- hexagonal magnesium scandium tin oxide (MgSc₂SnO₆) (P6̄m2): DFT (PBEsol) formation enthalpy -2.73 eV/atom
- monoclinic tungsten diarsenide (C2/m): r2SCAN+rVV10 formation enthalpy 0.54 eV/atom
- trigonal CoCu₃Al₆ intermetallic (P3m1): mBEEF (remark: doubtful: it includes the strain energy of another functional's geometry) formation enthalpy -0.37 eV/atom
- MnFePtNi (Pmmm): DFT-LDA (remark: doubtful: it includes the strain energy of another functional's geometry) formation enthalpy -0.08 eV/atom
- Cu4SiGeS6 (P1): AM05 formation enthalpy -0.41 eV/atom
- orthorhombic C₈H₄Cr₂S₈P₂ (Cmce): r2SCAN+rVV10 formation enthalpy 0.41 eV/atom
- tetragonal TaCoNi₂Al₄ intermetallic (P4/mmm): LAK (remark: doubtful: it includes the strain energy of another functional's geometry) formation enthalpy -0.38 eV/atom
- hexagonal manganese cobalt germanide (MnCoGe) (P6₃/mmc): DFT (r2SCAN) (remark: doubtful) formation enthalpy -0.21 eV/atom
- cubic zirconium indium nitride (Zr₃InN) (Pm3̄m): PET-OMAD-S (machine-learned potential) formation enthalpy -1.02 eV/atom
- cubic NbHfSrKO₆ (F4̄3m): WC formation enthalpy -3.22 eV/atom
- RuTa3 (P21/m): r2SCAN+rVV10 (remark: doubtful: it includes the strain energy of another functional's geometry) formation enthalpy -0.22 eV/atom
- Ba4SbTe2Cl (I4/mmm): PET-MAD-S 1.6+D3(BJ) (machine-learned potential) formation enthalpy -2.07 eV/atom
- monoclinic NiOF₃ (C2/m): DFT-LDA (remark: doubtful: it includes the strain energy of another functional's geometry) formation enthalpy -1.22 eV/atom
- tetragonal niobium chromium copper boride (Nb₄CrCuB₄) (P4/m): hybrid DFT (HSE06) (remark: doubtful: it includes the strain energy of another functional's geometry) formation enthalpy -0.60 eV/atom
- orthorhombic TaCu intermetallic (Cmcm): hybrid DFT (HSE06) formation enthalpy 0.17 eV/atom
- monoclinic Co₃Ag₄Cu intermetallic (P2/m): SevenNet-0 (machine-learned potential) formation enthalpy 0.39 eV/atom